Simulation summary

PET-OMat-S (machine-learned potential) gives Au<sub>2</sub>AgSn<sub>2</sub> (P3m1) a lowest optical phonon at the zone centre (negative if imaginary) of 27.56 cm⁻¹.
GFN1-xTB (tight binding) predicts that Zr<sub>3</sub>S<sub>2</sub>Se<sub>4</sub> (R3) (uniaxially strained by +2% along [0001]) (remark: doubtful: it relaxed to a cell whose proportions differ from the given one's by over 8%) has a lowest optical phonon at the zone centre (negative if imaginary) of 48.66 cm⁻¹.